Computed values

According to DFT (r2SCAN), an Ag-for-Pd substitution in triclinic Cu13Pd2 (space group P-1) (1/4 substitution) has a density of electronic states g(E) within roughly 0.4 eV on either side of the Fermi level of 0.299 states/eV per atom. According to DFT (r2SCAN), NbFeCo4 (space group F-43m) has a density of electronic states g(E) within roughly 0.4 eV on either side of the Fermi level of 1.031 states/eV per atom, a spin polarisation near the Fermi level of -57.48 % and a largest on-site spin moment of 2.891 μ_B. At the DFT (r2SCAN) level, hexagonal SnCuZr (space group P6_3mc) shows a density of electronic states g(E) within roughly 0.4 eV on either side of the Fermi level of 0.384 states/eV per atom. At the r²SCAN+D3(BJ)-ATM level, ZrTa2N (space group P4/nmm) shows a density of electronic states g(E) within roughly 0.4 eV on either side of the Fermi level of 0.595 states/eV per atom. At the hybrid DFT (HSE06) level, monoclinic La4GeAsS2 (space group P2/m) shows a density of electronic states g(E) within roughly 0.4 eV on either side of the Fermi level of 0.224 states/eV per atom. At the HLE17 level, Ba2ScHfO6 (space group Fm-3m) shows a density of electronic states g(E) within roughly 0.4 eV on either side of the Fermi level of 0.730 states/eV per atom. According to MS-PBEl, a neutral vacancy on the Te sublattice (site 2 of 2) in rhombohedral Y8SiBi3Te4 (space group R-3m) (32-atom simulation cell) has a density of electronic states g(E) within roughly 0.4 eV on either side of the Fermi level of 0.378 states/eV per atom. At the HISS level, a neutral vacancy on the Zr sublattice in rhombohedral AlZr2N (space group R-3m) (52-atom simulation cell) shows a density of electronic states g(E) within roughly 0.4 eV on either side of the Fermi level of 0.291 states/eV per atom. At the DFT (r2SCAN) level, a Pd-for-Al substitution in D03-ordered triiron aluminide (1/8 substitution) shows a density of electronic states g(E) within roughly 0.4 eV on either side of the Fermi level of 0.753 states/eV per atom, a spin polarisation near the Fermi level of -57.32 %, a net μ_spin per cell of 61.93 μ_B and a largest on-site spin moment of 2.767 μ_B. According to HISS+SOC, orthorhombic Co5RuMoTa (space group Amm2) has a density of electronic states g(E) within roughly 0.4 eV on either side of the Fermi level of 0.338 states/eV per atom. According to DFT (PBEsol), a neutral vacancy on the Pt sublattice in cubic AgPtMo6 (space group Pm-3) (32-atom simulation cell) has a density of electronic states g(E) within roughly 0.4 eV on either side of the Fermi level of 0.900 states/eV per atom. According to DFT (PBEsol), Ti2Al2Hf2C5 (space group R-3m) has a density of electronic states g(E) within roughly 0.4 eV on either side of the Fermi level of 0.262 states/eV per atom. At the hybrid DFT (HSE06) level, a neutral Cu-on-Al antisite defect (site 4 of 4) in tetragonal Al7Cu (space group P4/mmm) (32-atom simulation cell) shows a density of electronic states g(E) within roughly 0.4 eV on either side of the Fermi level of 0.308 states/eV per atom. According to DFT (r2SCAN), a neutral Sn vacancy in SnSb3 (space group Pmm2) (32-atom cell) has a density of electronic states g(E) within roughly 0.4 eV on either side of the Fermi level of 0.368 states/eV per atom. At the vdW-DF2 level, trigonal Bi10NbTiLa6 (space group P-31m) shows a density of electronic states g(E) within roughly 0.4 eV on either side of the Fermi level of 0.614 states/eV per atom. At the SG4 level, a Ga-for-Mo substitution in trigonal MoN (molybdenum mononitride) (space group P3m1) (1/18 substitution) shows a density of electronic states g(E) within roughly 0.4 eV on either side of the Fermi level of 0.535 states/eV per atom.